Simulation summary

When GaTeI in Pnnm is calculated with r²SCAN+D4, the energy of formation is -0.49 eV/atom.
When MnTi2O6 in Pnnm is calculated with r²SCAN, the energy of formation is -2.87 eV/atom.
When Ba5Nb2O9(O2) in C2/c is calculated with r²SCAN, the energy of formation is -2.97 eV/atom.
We ran r²SCAN+U on 2H-CuAlO2 and found that its energy of formation is -2.38 eV/atom.